Benchmark for SrAs2O6 (P-31m)

### Lattice constant a
| source | value | notes |
|---|---|---|
| r2SCAN | 4.871 Å | calculated |
| PBEsol | 4.902 Å | calculated |
| LDA | 4.867 Å | calculated |
| PBE | 4.954 Å | calculated |
| measured | 4.85 Å | PbSb2O6 type |

### Lattice constant c
| source | value | notes |
|---|---|---|
| PBEsol | 5.436 Å | calculated |
| LDA | 5.362 Å | calculated |
| r2SCAN | 5.46 Å | calculated |
| PBE | 5.505 Å | calculated |
| measured | 5.41 Å | PbSb2O6 type |